Calculated properties

formula; system; functional; remark; result
α-cristobalite SiO2(101) with 4.9 Q³ silanols/nm²; "C atom (in C13H17O4Zr; bonded to 3 H and O) of the adsorbed product of the step O-Zr(MeCp)2(OMe)* + O3 → O-Zr(MeCp)(OMe)(MeCpO3)* (earlier: Zr(MeCp)2Me(OMe) binds at O-H and loses Me as CH4), coverage 0.61 per nm²"; PBEsol ΔSCF on r2SCAN+rVV10 geometries; "its lab check passed, but had no case like this; the product may have lower forms"; binding energy E_b of the carbon 1s level with respect to the vacuum level of the surface without adsorbates (calibrated to one measured line) 292.29 eV
amorphous multicomponent oxide with In, Ga and Zn cations in a mole ratio of 5:1:6; "In atom (neighbours O at 2.04, 2.08, 2.12, 2.25 and 2.25 Å; nearest metal Zn at 3.03 Å; 4.82 Å from the defect) at an O vacancy holding one H (charge 0; as H on metal; the missing O was bonded to 2 In and 2 Zn; nearest metals In at 1.6 Å, In at 2.1 Å, Zn at 2.3 Å, Zn at 3.1 Å and Zn at 3.5 Å)"; HSE06 on r2SCAN geometries; "a learned potential made the glass; it may ionize in a larger cell; this form is never the stable one in HSE06"; "integrated s spin density within the atom's PAW sphere 0.003 electrons; p-orbital spin population in the atom's PAW sphere 0.002 electrons; on-site d spin population (PAW sphere) 0.000 electrons"
the aqueous cleavage of the Y-O bond of YF2(H2O)-OY(OH)2(H2O) (a cluster model of Y2O3) by H2O2 (keeping its O-O bond); 3 further explicit waters, etchant at 1 mol/L, an alternative to the lowest path found, a path on which the metal first binds the new group; ωB97M-V/SMD//B3LYP-D4; "this method missed its lab check; the metal has fewer neighbors than in many solids, so may react far more easily than its film; the metal may hold too few waters; ωB97M-V's barriers on metals are below measured ones; forms with a further bridge, which can be much lower, were left out"; maximum Gibbs energy rise from the reactants or any minimum to a later transition state at 25 °C 49.3 kJ/mol
elementary step cyclo[C(CH2CH3)(SiH3)CHCHCHCH]* → cyclo[C(CH2CH3)(SiH2)CHCHCHCH]* + H* on the Co/Si-terminated CoSi2(110) surface; -; r2SCAN+rVV10//rev-vdW-DF2; "the same calculation in rev-vdW-DF2 missed its lab check; the barrier may be too low, as DFT didn't follow the whole path; it probably has a faster way to split"; "energy barrier for the surface reaction from the adsorbed initial state 1.14 eV; TS energy vs. gas-phase reactant -0.81 eV"